K₂NaH₂F (No. 63) | vdW-DF-cx | mixing energy relative to K₃H₂F and Na₃H₂F in the I4/mmm structure 23.69 meV/atom